formula & symmetry & case & method & remark & result \\
\hline
monoclinic O$_2$Zr & - & Cl-F pair (Cl$_{O}$–F$_{O}$), charge +2, on the O site with 3 Zr at 2.05 to 2.16 Å, atom: Zr with 5 O at 2.01 to 2.27 Å, 1 F at 2.43 Å and 1 Cl at 2.44 Å, 2.4 Å from the defect & r2SCAN ΔSCF & such values missed their lab check, which had only other elements & binding-energy shift of the Zr 3d photoemission peak from its position in the defect-free material 0.51 eV; Zr 3d initial-state CLS vs. defect-free bulk 0.54 eV; screening contribution to the Zr 3d binding-energy shift with respect to the pristine crystal -0.03 eV \\
HfO$_2$ & Pca2$_1$ & Si-Si pair (Si$_{Hf}$–Si$_{Hf}$), defect charge 0, C1 point symmetry & PBEsol at r2SCAN's lattice & - & mean distance from Si to 2 O neighbours (for the defect's Si with the shorter distance to its nearest O, 96-site cell) 1.720 Å; mean distance from Si to 3 O neighbours (for the defect's Si with the longer distance to its nearest O, 96-site cell) 1.761 Å \\
amorphous In-Ga-Zn-O (In:Ga:Zn = 4:2:3) & - & O atom (bonded to 1 In and 2 Zn; 3.23 Å from the defect) at an O vacancy holding one H (charge +1; as H on metal; the missing O was bonded to 2 In and 2 Zn; nearest metals Zn at 1.8 Å, Zn at 1.9 Å, In at 2.0 Å, In at 2.6 Å and In at 3.7 Å) & DFT-r2SCAN & not checked against measurements; a learned potential made the glass; without the cell's charged background, about 0.2 eV higher per unit of positive charge; with the core hole its sign may differ & initial-state chemical shift of the O 1s binding energy from its mean in the defect-free film -0.45 eV; initial-state ΔBE(O 1s) vs. the same atom without the defect 0.00 eV \\
Ir(111) with one fcc-bound O atom per four top-layer Ir atoms (2×2 periodicity) & - & In atom (in CH3In; bonded to C, and to 3 Ir of the surface) of reacted InMe3 (split into CH3In (on Ir) and 2 × CH3 (on Ir)), θ = 0.98 nm⁻² & RPBE ΔSCF on r2SCAN+rVV10 geometries & its lab check passed, but had no case like this; its calibration, in a metal, may not carry over; other products may be lower & E$_B$(In 3d5/2) (E$_F$ = 0, calibrated to one experimental line) 444.18 eV \\
bare Ru(0001) surface relative to amorphous TiO$_2$ with 4.1 OH nm⁻² & - & initial uptake of tricarbonyl(trimethylenemethane)ruthenium with no inhibitor, 10 Pa precursor partial pressure & transition-state theory on rev-vdW-DF2//r2SCAN+rVV10 (no better than guessing on published processes) & this method missed its lab check on sticking probabilities; first steps on ideal surfaces, not a film's selectivity; one patch of a glass that a learned potential made; this approach missed its lab check on selectivity; uptake on Ru(0001) may be too high & log10 of the uptake rate ratio of Ru(0001) to TiO$_2$ at 150 °C 9.9; log10 of the uptake rate ratio of Ru(0001) to TiO$_2$ at 250 °C 9.5 \\
gas-phase reaction AlCl2(NHtBu) → AlCl2(NH2) + Me2C=CH2 & - & - & transition-state theory on r2SCAN-D4//PBE0-D3(BJ) & not checked against measurements & log10 of the high-pressure-limit unimolecular rate constant k∞ in s⁻¹ at 200 °C -16.2; log10 of the high-pressure-limit unimolecular rate constant k∞ in s⁻¹ at 300 °C -10.9; log10 of the high-pressure-limit unimolecular rate constant k∞ in s⁻¹ at 400 °C -7.1 \\
V_O centre in the near-interface region of the Al$_2$O$_3$/4H-SiC(0001) system & - & 5.9 Å into amorphous Al$_2$O$_3$ from interface 1 (Si face, (0001), of 4H-SiC), site bonded to 3 Al & DFT-HSE06 & one site in one model; a metastable level; includes a wider rearrangement of the stack; not converged with the cell's size; a lower structure may be missing; this method missed its lab check; includes rebonding & mass-weighted distortion ΔQ (+2/+1) 13.1 amu^½ Å \\
4H-CSi & - & Si self-interstitial (Si$_{i}$), 4H polytype, charge +3, spin 1/2, about C3v symmetry, nucleus: Si with 3 C at 1.83 Å and 6 Si at 2.36 to 2.37 Å, part of the defect and with the most spin & DD-PBE0 on HSE06 geometries & this charge is never the stable one & integrated spin magnetization in the atom's Voronoi volume 0.332 electrons \\
bridged organosilica glass (SiCOH) with 25% CH$_2$ and 75% O bridges (simulated as Si$_{32}$C$_{16}$O$_{48}$H$_{32}$) & - & one Kr atom, most favorable site in one cell, center to nearest glass atom 2.96 Å before insertion, shortest contact after insertion 3.00 Å for Kr–H, no thermal motion & r2SCAN+rVV10 & the glass is a bond-switching model & ω$_{harm}$ of the guest (highest mode, fixed host) 40 1/cm; 2nd largest harmonic wavenumber of the guest species with the host immobilized 30 1/cm \\
amorphous Si$_3$N$_4$, surface groups: 4.3 NH$_2$/nm² + 4.3 NH/nm² & - & reaction N-H* + B2H6 → N-B2H5* + H2, 1.16 nm² supercell & r2SCAN+rVV10 & this method missed its lab check on barriers; a higher saddle may lie on the way; its edge-sharing tetrahedra may be unusually reactive; one patch of a glass that a learned potential made; other bonds change too; the saddle may be that of another motion; the slab has a lower form & surface reaction barrier starting from the adsorbed state 1.98 eV; E$_{TS}$ − E(separated reactants) 1.59 eV \\
SiO$_2$ (amorphous) & - & reaction Si-O + NH3 → Si-NH2 + H-O of one molecule with one Si-O bond, at one Si–O–Si bridge of 157° chosen for a low-energy transition state and product, scissile bond 1.65 Å, 4 O around the attacked Si, 2 Si around the leaving O & r2SCAN+rVV10 & this method missed its lab check on reaction energies; a learned potential made the glass & reaction free energy (25 °C, 1 bar of each gas) 0.24 eV; reaction free energy (400 °C, 1 bar of each gas) 0.88 eV; reaction free energy (900 °C, 1 bar of each gas) 1.67 eV \\
single H$_2$O molecule on suspended single-layer h-BN containing a one-ring, six-atom vacancy with 6 singly H-terminated edge atoms & - & at the saddle point for passage through the sheet & r2SCAN+rVV10 & - & pore dilation (average lateral displacement of the closest sheet atoms away from the guest species) -0.01 Å; largest atomic shift in the 2D host lattice 1.51 Å; host-sheet strain energy E$_{strain}$ 0.56 eV; net spin magnetisation 0.00 μ_B \\
fluorite CaF$_2$ & - & S incorporated on the F sublattice (S$_{F}$) & DFT-HSE06 & an unsure finite-size correction; the carriers may be the host's own; a charge may not be stable; the host's gap may be too narrow; not checked against measurements & E(5+/3+) - E$_{VBM}$ 1.19 eV; E$_{CBM}$ - E(5+/3+) 8.26 eV \\
the reaction SiF3* → SiF2* + F* on Si-terminated Mo5Si3(110) & - & - & RPBE//rev-vdW-DF2 & - & forward barrier E$_a$,fwd, referenced to the adsorbed reactant 0.51 eV \\
rearranged form of bare β-Ga2O3(010) & - & recoil ejection of O from the surface, kick along the outward normal to the O atom, which has 2 O-Ga bonds to the surface and is outermost, 1.37 nm² cell at 0 K & r2SCAN molecular dynamics & not checked against measurements; from the kinematics of one elastic head-on hit from behind, so not a sputtering threshold & He ion energy at which the maximum energy transfer equals the threshold recoil energy 12.6 eV; Ne ion energy at which the maximum energy transfer equals the threshold recoil energy 8.17 eV; Ar ion energy at which the maximum energy transfer equals the threshold recoil energy 9.87 eV; Kr ion energy at which the maximum energy transfer equals the threshold recoil energy 15.0 eV; Xe ion energy at which the maximum energy transfer equals the threshold recoil energy 20.8 eV; lowest primary electron energy able to impart the threshold recoil 55.7 keV \\
gas-phase reaction WF5 → WF4 + F & - & - & r2SCAN-D4//PBE0-D3(BJ) & - & DH_298 (bond dissociation enthalpy) 470.1 kJ/mol \\
amorphous InGaZnO4 & - & Ga atom (neighbours O at 1.86, 1.89, 1.92, 1.93 and 2.00 Å; nearest metal In at 2.94 Å), defect-free, quenched sample 7 & r2SCAN ΔSCF & not checked against measurements; a learned potential made the glass & Ga 2p core-level binding energy shift relative to the Ga average in the defect-free film -0.26 eV \\
the gas-phase dissociative electron attachment e⁻ + CuCl(C2Me2) → Cu(C2Me2)⁻ (as loosely held pieces) + Cl & - & C2Me2: 2-butyne & PBE0-D3(BJ)//ωB97X-D3(BJ) & not checked against measurements & thermodynamic energy threshold E$_{thr}$ at 0 K 4.18 eV \\
Al3Ir & P63/mmc & Al vacancy, site of multiplicity 2 and symmetry -6m2 & DFT-r2SCAN & the crystal distorts easily, so it may depend on the cell & relaxation volume V$_{rel}$ calculated with a supercell of 144 lattice sites -4.7 Å3 \\
bare cubic TaN(100), distorted & - & Si atom (bonded to N and 3 C; one of 2 alike) of intact adsorbed SiMe3(NHSiMe3), coverage 0.65 per nm² & PBEsol ΔSCF on r2SCAN+rVV10 geometries & not checked against measurements; the thin slab distorts; the surface is metastable, as it has a lower form; the slab is probably too thin, so it may be 0.4 eV off; at best metastable, as a reacted form is lower; the hole is probably overscreened in this small cell & core-level Si 2p3/2 binding-energy shift (relative to Si bonded to N and 3 C in gaseous SiMe3(NHSiMe3), after adding the adsorbate-free surface's work function) -0.11 eV \\
the gas-phase reaction Al(iPr)3 + HF → Al(iPr)2F + C3H8 & - & - & ωB97M(2)//PBE0-D3(BJ) & - & 298 K reaction enthalpy -211.6 kJ/mol \\
HfO$_4$Zr & Pc & Si-H pair (Si$_{Hf}$–H$_{i}$), polar orthorhombic phase, Hf and Zr in alternate (001) planes, charge +1, C1 symmetry, local vibrational mode: the highest of 2, mainly a stretch of O-H & DFT-r2SCAN & the structure may be metastable in r2SCAN; the neighbours' giving way would lower it by roughly 1% & anharmonic fundamental wavenumber without mode coupling 3313 1/cm; anharmonic v = 0 → 2 transition wavenumber 6408 1/cm; anharmonic v = 0 → 1 transition wavenumber on deuteration (H → D) 2450 1/cm; anharmonicity-corrected H/D isotopic wavenumber ratio 1.352; relative anharmonic shift from the harmonic wavenumber -5.8 % \\
Ge–Si bond cleavage in Ge(SiH$_3$)(OH)$_2$-SiH$_3$ (a cluster model of SiGe) by OH⁻ in aqueous solution & - & associative pathway, 3 additional explicit waters, etchant concentration 1 mol/L & PBE0-D3(BJ)/SMD//B3LYP-D4 & this method missed its lab check; the change with temperature is unreliable; ωB97M-V's barriers for Ge and SiGe are far above those from measured etch rates & common logarithm of the transition-state theory (TST) rate per bond per second in 1 molar etchant at 80 °C 0.2 \\
gaseous [Zn(SH)2]2 & - & - & PBE0-D3(BJ) & - & μ 0.44 D; energy of the highest-lying occupied molecular orbital -7.26 eV; theoretical HOMO-LUMO energy gap 5.87 eV; zero-point energy (ZPE) 101.0 kJ/mol; standard entropy S° at 298 K 462 J/(mol K); harmonic wavenumber of the most intense infrared absorption 401 1/cm \\